| Crystal | Space group | System | Functional | Remark | Energy of formation [eV per atom] |
|---|---|---|---|---|---|
| CoRh2NiAl4 | I4mm | - | r2SCAN+rVV10 | doubtful: it includes the strain energy of another functional's geometry | -0.84 |
| indium(III) iodide | - | atomically thin sheet | rSCAN | doubtful: it includes the strain energy of another functional's geometry | -0.79 |
| Fe3GaN | Pm-3m | - | GGA-PBEsol | - | -0.29 |
| Ga2NP | P3m1 | P3m1 order with 38% unlike pairs | MS2 | doubtful: it includes the strain energy of another functional's geometry | -0.16 |
| Ni2IrCuAl2 | P-4m2 | - | PW91 | doubtful: it includes the strain energy of another functional's geometry | -0.14 |
| In2Ga3Sb5 | R3m | - | GGA-PBEsol | - | -0.08 |
| Zr3SiO4 | Imm2 | - | GGA-PBE | - | -2.15 |
| EuAg3Au2 | Cmmm | - | SevenNet-0 (machine-learned potential) | - | -0.31 |
| Sr3GeSe4 | Pm-3m | - | r²SCAN | - | -1.74 |
| Be5S4Se | I-4m2 | - | GGA-PBE | doubtful: it includes the strain energy of another functional's geometry | -1.01 |
| In2GaAl3N6 | P3m1 | - | GGA-PBE | - | -0.62 |
| Eu2Sr3Sn2As6 | Pbam | - | PBE+U | - | -0.90 |